Computed values

## O-covered Ir(111) (0.25 ML, fcc sites, 2×2), C atom (bonded to H, 2 C and Co; one of 5 alike) of intact adsorbed CoCp(CO)2, coverage 0.98 × 10¹⁴ cm⁻²
RPBE ΔSCF on r2SCAN+rVV10 geometries results
remark: its lab check passed, but had no case like this; partly dissociated, with a bond stretched by over 18%; at best metastable, as a reacted form is lower; a bond of the surface opens
C 1s core-electron binding energy (CEBE) from E_F on a scale anchored to one measured line: 284.02 eV

## cyclo-CH(O)CHCHCHCHCH_ads at the Ru(10-15) surface
rev-vdW-DF2 results
d(O_ads–Ru_surf), shortest: 1.93 Å
d(C_ads–Ru_surf), shortest: 2.12 Å
intra-adsorbate O–C bond length: 1.43 Å
length of the longest C-C bond within the adsorbed species: 1.52 Å

## clean TiN(100), reaction MoO2Cl2 → MoO2Cl* + Cl* at a full inhibitor layer of 1,2,4-triazole (bound by triazole → C2H2N3* + ½ H2; 5.6 per nm²), less one molecule per cell,, surface cell area 1.78 nm²
r2SCAN+rVV10 results
remark: not checked against measurements; its electronic state is in doubt
E_TS relative to the separated reactants: -1.18 eV
activation energy from the adsorbed state: 0.83 eV
ΔE_TS = E_TS(with inhibitor) − E_TS(without inhibitor), best site on each surface: 2.78 eV
reaction energy with the products still adsorbed, referenced to the separated reactants: -1.80 eV

## neutral complex [TiO(C₇H₃NO₄)(H₂O)₃] in water, pentagonal bipyramidal, singlet, ligand bound by 2 carboxyl O and 1 ring N; ligand, in any protonation state: dipicolinate
B3LYP-D4/C-PCM with no outer waters results
shortest Ti–O(carboxyl) bond length: 2.094 Å
maximum Ti–O(carboxyl) bond distance: 2.100 Å
d(Ti–N_ring): 2.183 Å
titanium–oxo bond distance: 1.643 Å
shortest Ti–O(aqua) bond length: 2.203 Å
longest Ti–water bond distance: 2.330 Å

## magnesium-substituted bulk GaN in the graphite-like hexagonal phase (sheets held planar, 6.25% of cations substituted, compensated by removing 2.08% of the nitrogen), zero stress, one Ga₄₅Mg₃N₄₇ special quasirandom structure (SQS)
DFT-r2SCAN results
remark: not checked against measurements
a lattice parameter: 3.336 Å
c-axis lattice parameter: 4.657 Å

## Zr single atom on pristine 1H-phase MoTe₂ monolayer, free-standing
RPBE on r2SCAN+rVV10 geometries results
remark: the same calculation in r2SCAN+rVV10 missed its lab check
binding strength at the deepest site, measured from the isolated atom (positive if bound): 4.68 eV

## adsorbate-free CoSi₂(111) cut to expose an intact Si-Co-Si sandwich layer, surface Si atom (bonded to 3 Co and 3 Si, and to Br of the adsorbate; level with the adsorbate-free surface's top heavy atom; one of 2 alike) beside reacted Br2 (split into 2 × Br (on Co and Si)), coverage 0.91 × 10¹⁴ cm⁻²
PBEsol ΔSCF on r2SCAN+rVV10 geometries results
remark: its lab check passed, but had no case like this; other products may be lower
Si 2p3/2 core-electron binding energy (CEBE) from E_F on a scale anchored to one measured line: 99.54 eV
ΔBE(Si 2p3/2) vs. the substrate peak: -0.04 eV

## orthorhombic PtTaTe₅ (Cmcm, orthorhombic), r2SCAN-relaxed structure, a < b < c
DFT-r2SCAN results
remark: without dispersion, so weakly bound layers or chains may lie too far apart
ballistic-limit conductance per cross-sectional area, current crossing the (111) plane: 0.244 ×10¹⁵ S/m²

## free pair of neutral vanadium and cobalt atoms, spin-polarized (unrestricted), lowest state found
scalar-relativistic r2SCAN results
⟨S^2⟩ at 0.2 Å separation: 2.00
⟨S^2⟩ at 0.25 Å separation: 0.58
⟨S^2⟩ at 0.3 Å separation: 0.51
⟨S^2⟩ at 0.35 Å separation: 0.17
⟨S^2⟩ at 0.4 Å separation: 0.00
⟨S^2⟩ at 0.45 Å separation: 2.02

## orthorhombic GeNbNi (Pnma, orthorhombic), r²SCAN meta-GGA geometry, axes labelled c, a, b from longest to shortest
DFT-PBEsol results
ballistic-limit conductance per cross-sectional area, current crossing the (111) plane: 0.365 ×10¹⁵ S/m²

## gas-phase reaction Hf(OMe)3(OtBu) → Hf(OMe)2(OtBu) + OMe
r2SCAN-D4//PBE0-D3(BJ) results
remark: not checked against measurements
bond dissociation enthalpy at 298 K: 459.2 kJ/mol

## the aqueous half-reaction [Cu(CH2N5)(H2O)5]⁺ + e⁻ ⇌ [Cu(CH2N5)(H2O)] + 4 H2O, ligand, in any protonation state: 5-aminotetrazolate
r2SCAN-D4/SMD//B3LYP-D4 with no outer waters and a literature proton hydration energy results
remark: the same calculation in ωB97M-V/SMD missed its lab check; the method's mean absolute error on like measurements is 0.26 V
standard redox potential (vs. SHE): 0.42 V